When Ti incorporated on the Ta sublattice (Ti(Ta)) (site 3 of 3) in HfTa3C3 [R3m, rhombohedral] (on 1 of 12 sublattice sites) is calculated with BEEF-vdW, the density of states within about 0.4 eV of the Fermi energy is 0.433 states/eV per atom.
We ran rVV10 on the neutral S vacancy (V(S)) (next to 1 Nb and 2 Sn) in SnHfNb2S8 [P2/m, monoclinic] (24-site supercell) and found that its density of states within about 0.4 eV of the Fermi energy is 0.406 states/eV per atom.
We ran OFR2 on Hf2V2C3N [C2/m, monoclinic] and found that its density of states within about 0.4 eV of the Fermi energy is 0.378 states/eV per atom.
When ScZr4N [P-1, triclinic] is calculated with HSE12s, the density of states within about 0.4 eV of the Fermi energy is 0.687 states/eV per atom.
We ran r2SCAN+D3(BJ) on Ta incorporated on the Ti sublattice (Ta(Ti)) (site 1 of 2) in Ti4AlSiC2 [P-6m2, hexagonal] (on 1 of 16 sublattice sites) and found that its density of states within about 0.4 eV of the Fermi energy is 0.370 states/eV per atom.
We ran AM05 on Ag substituting for Pt (next to 3 Ca, 4 Pt, 3 Sn and 1 Y) in CaYPt4Sn2 [P-6m2] (1 in 16) and found that its density of states within about 0.4 eV of the Fermi energy is 0.474 states/eV per atom.
We ran HSEsol on WMo5N6 [R32, rhombohedral] and found that its density of states within about 0.4 eV of the Fermi energy is 0.431 states/eV per atom.
We ran rVV10 on the neutral S vacancy (V(S)) (6-fold site) in ikunolite (Bi4S3) (28-site supercell) and found that its density of states within about 0.4 eV of the Fermi energy is 0.313 states/eV per atom.
When Fe3NiN [Pm-3m, cubic] is calculated with PBEsol, the density of states within about 0.4 eV of the Fermi energy is 1.114 states/eV per atom, the spin polarization ratio near the Fermi energy is -43.17 %, the modulus of rigidity (Hill average) is 74.84 GPa, the E_Hill is 193.0 GPa, the c11 is 286.4 GPa and the c12 is 86.13 GPa.
When LaPtSb [P63mc, hexagonal] is calculated with HSE06, the density of states within about 0.4 eV of the Fermi energy is 0.251 states/eV per atom.
We ran AM05 on AuCu4Sn3 [Pmm2, orthorhombic] and found that its density of states within about 0.4 eV of the Fermi energy is 0.409 states/eV per atom.
We ran SOGGA on a neutral Rh antisite on the Al site (Rh(Al)) in Mg2Rh2Al [P4/mbm, tetragonal] (40-site supercell) and found that its density of states within about 0.4 eV of the Fermi energy is 0.359 states/eV per atom.